HSE06 on r2SCAN geometries predicts that an H atom (neighbours Zn at 1.65 Å (which has 3 O), In at 1.83 Å (4 O); nearest O at 2.35 and 2.53 Å) at an O vacancy holding two H (charge 0; as two H on metals; the missing O was bonded to 2 In and 2 Zn; nearest metals Zn at 2.1 Å, Zn at 2.1 Å, In at 2.2 Å, In at 2.8 Å and Zn at 3.2 Å) in In-Zn-O in the amorphous phase (In:Zn at. ratio 1:5) (remark: such values missed their lab check, which had only other elements; a learned potential made the glass) has a nuclear quadrupole coupling constant C_Q of ²H of 0.072 MHz and a η (EFG) of 0.39.

PBEsol ΔSCF on r2SCAN+rVV10 geometries predicts that a surface Ti atom (bonded to 5 N, and to Cl of the adsorbate; level with the adsorbate-free surface's top heavy atom) beside reacted SiH3Cl (split into SiH3 (on N and Ti) and Cl (on Ti)) on bare TiN(100) (coverage 0.86 per nm²) (remark: its lab check passed, but had no case like this; its calibration, in a metal, may not carry over; other products may be lower) has a binding energy of the Ti 2p3/2 photoemission line (zero at the Fermi level, calibrated using one measured line) of 454.91 eV.

HISS gives N at an interstitial site (N_i) in cubic GaAs (net spin moment: 0 μB for charge +1, 1 μB for charge 0, metastable defect configuration for charge +1) (remark: such values missed their lab check) a reorganization energy in charge state +1, from the optimized geometry of charge state 0 of 0.12 eV, a Huang-Rhys parameter for charge state +1, from the relaxed geometry of charge state 0 of 4.9, an effective phonon energy at charge +1, +1/0 configuration coordinate of 23 meV, a reorganization energy in charge state 0, from the optimized geometry of charge state +1 of 0.14 eV, a Huang-Rhys parameter for charge state 0, from the relaxed geometry of charge state +1 of 5.2 and an effective phonon energy at charge 0, +1/0 configuration coordinate of 25 meV.

PBEsol ΔSCF on r2SCAN geometries gives S on O's site in β-Ga2O3 (C2/m) (charge +4, on the O site with 3 Ga at 1.84 to 1.94 Å, atom: Ga with 4 O at 1.86 to 2.06 Å and 1 S at 2.39 Å, 2.3 Å from the defect) (remark: such values missed their lab check, which had only other elements; metastable, as the same atoms form a lower defect) a gallium 2p core-electron binding energy minus its value at the same site in the defect-free lattice of 1.98 eV and a Ga 2p core-level binding energy shift relative to the average over Ga sites in the perfect crystal of 1.91 eV.

DD-r2SCAN gives an Ag substitutional on Mg (Ag_Mg) in MgO (Fm-3m, No. 225) (spin magnetic moments of 2 and 1 μB in charge states +1 and 0, respectively) (remark: such values missed their lab check) an emission bandwidth at 0 K for electron capture by a center of charge +1 of 0.68 eV and a free-to-bound emission linewidth at 0 K (hole capture in charge state 0) of 0.65 eV.

r2SCAN on r2SCAN+rVV10 geometries gives a C atom (bonded to 3 F and C; one of 2 alike) of intact adsorbed hexafluoroacetylacetone (enol) on bare AlN (10-10) substrate (coverage 1.08 × 10¹⁴ cm⁻²) (remark: at best metastable, as a reacted form is lower) a ground-state q_Bader(C) of 1.69 e and a max–min spread in initial-state C 1s chemical shifts among like atoms of 0.32 eV.

HSE06 (partly with r2SCAN force constants) + T-matrix and Boltzmann transport predicts that a Rh substitutional on Zn (Rh_Zn) in B4 ZnO (uncharged, 3 unpaired electrons per defect, mean over crystal directions) (remark: the same calculation in r2SCAN missed its lab check; leaves out scattering by the defect's spin or reorientation) has a defect concentration nd that lowers κL by 10% at 300 K of 1.3e+19 cm⁻³ and a defect concentration nd that lowers κL by 50% at 300 K of 3.3e+20 cm⁻³.

r2SCAN gives interstitial C in monoclinic ZrO2 (P21/c) (net spin 0 μB at charge 0 and 1 μB at charge -1, in a metastable form at charge 0) (remark: one charge is never the lowest (negative U)) a ΔQ (0/-1) of 2.89 amu^½ Å and a largest shift in atomic position between the relaxed 0 and -1 charge states of 0.44 angstrom.

r2SCAN on HSE06 geometries predicts that a N–In defect pair (N_O–In_Hf) in monoclinic HfO2 (P21/c, No. 14) (charge +1, spin 1/2, on the O site with 3 Hf at a mean 2.08 Å, about C1 symmetry, nucleus: Hf with 7 O at 2.05 to 2.27 Å, 3.08 Å from the atom with the most spin) (remark: the isotropic part lacks core polarization) has a ¹⁷⁷Hf Fermi contact hyperfine interaction of 17.6 MHz and an axial part (A∥ − A_iso)/2 of the ¹⁷⁷Hf hyperfine tensor of 1.45 MHz.

r2SCAN-D4//ωB97X-D3(BJ) predicts that the gas-phase dissociative electron attachment e⁻ + CoCp(CO)(OH2) → Co(CO)(OH2) + Cp⁻ (remark: not checked against measurements; a ground state's spin is unsure) has a thermochemical threshold Eth(0 K) of 1.25 eV.

r2SCAN+rVV10 gives the reaction Me* + H* → CH4 (ligand's removal by adsorbed hydrogen; following CH4 → Me* + H*) on bare Ta(110) facet (periodic surface cell, 1.23 nm²) a zero-point vibrational energy correction to the barrier height of 0.00 eV and a zero-point energy correction to the reaction energy to the separated products of 0.11 eV.

r2SCAN gives an O atom (bonded to 4 In; 2.79 Å from the defect) at an O vacancy with one H 2.3 Å away (charge -1; as H on metal; the missing O was bonded to 3 In; the metals nearest to the vacant site are In at 1.3 Å, In at 2.0 Å, In at 2.5 Å, In at 3.7 Å and In at 3.8 Å) in In-Ga-O in the amorphous phase (In:Ga at. ratio 3:1) (remark: not checked against measurements; a learned potential made the glass; the structure isn't a minimum in HSE06; it may ionize in a larger cell; metals trap two of the electrons, and in HSE06 such forms are almost never as stable as charge +1; without the cell's charged background, about 0.2 eV higher per unit of positive charge; with the core hole its sign may differ) an initial-state O 1s core-level binding energy shift relative to the O average in the defect-free film of 0.61 eV and an initial-state ΔBE(O 1s) vs. the same atom without the defect of 0.39 eV.

r2SCAN molecular dynamics gives the recoil ejection of AlCl(OH2) from the surface of rearranged amorphous Al2O3 with OH, then modified by adding 3.6 HCl per nm² (COM kick to AlCl(OH2) along the outward normal, 3 Al-O bonds to slab, group's Al at depth 1.47 Å from topmost atom, A_cell = 1.11 nm², T = 0 K) (remark: not checked against measurements; a learned potential made the glass) an estimated kinetic energy of outward center-of-mass motion of escaped AlCl(OH)2(ClH) for a recoil of 14.79 eV of 3.08 eV and an estimated kinetic energy of outward center-of-mass motion of escaped AlCl2(OH)(OH2) for a recoil of 17.26 eV of 3.61 eV.

r2SCAN+rVV10 predicts that a short-circuited RuO2(100)/HfO2(001)/RuO2(100) capacitor with a polar Pca2_1 film and O-terminated electrodes (8 cation planes thick, rutile RuO2 strained to fit the film, abrupt single-domain model, polarization counted from cubic fluorite, polarized from bottom to top, with one O moved from the film's outermost layer into the electrode at the top interface, one per 79 Å², neutral cell, planes counted from the interface that the polarization points away from) (remark: not checked against measurements; an electrode reconstructed) has a cation ⟨q_Bader⟩ in cation layer 7 of 2.65 e and a cation ⟨q_Bader⟩ in cation layer 8 of 2.60 e.

rev-vdW-DF2 predicts that Al(C2H5)3 on Al/Rh-terminated RhAl(110) with 3.0 preadsorbed PF3 per nm² (cell cross-section 1.01 nm^2) (remark: a bond is so stretched that an adsorbate may be little more than its pieces; the layer rearranges into a higher form than its reference, and a lower one may exist; an adsorbed state may be short-lived; it may split as it lands) has a Bader charge on the adsorbate (net) of 0.49 e, a work function change upon adsorption, ΔΦ of -0.38 eV and a top harmonic vibrational frequency of the adsorbed species of 3045 cm^-1.

HSE06 gives Zr on Si's site next to Zr on Si's site in alpha-quartz SiO2 (P3221) (in its lowest form at each charge) (remark: the pair may not be bound; not checked against measurements) a ΔE^f (q = 0, hydrostatic, ΔV/V0 = -1.5%) of 132 meV, a ΔE^f (q = 0, hydrostatic, ΔV/V0 = +1.5%) of -125 meV, a formation enthalpy change of the defect in charge state 0 with -2% equibiaxial strain in the (001) plane of 350 meV, a formation enthalpy change of the defect in charge state 0 with +2% equibiaxial strain in the (001) plane of -325 meV, an E_form(ε = -1%) − E_form(ε = 0), uniaxial σ ∥ [100], q = 0, lowest-energy orientation of 54 meV and an E_form(ε = +1%) − E_form(ε = 0), uniaxial σ ∥ [100], q = 0, lowest-energy orientation of -123 meV.